orthorhombic Ga2BiSb in Pmm2 | PBEsol | energy relative to the P-4m2 order with 17% unlike pairs 0.563 meV/atom